DFT results

HISS run on a-HfO2/a-Al2O3 interface with a nearby oxygen vacancy, depth 5.2 Å in a-HfO2 from interface 2, site with 4 Hf bonds, Fermi level at the a-HfO2 valence-band maximum, referenced to O2 molecules (remark: one site in one model; a lower structure may be missing; not checked against measurements) finished: formation energy for a defect charge of +2 = -2.10 eV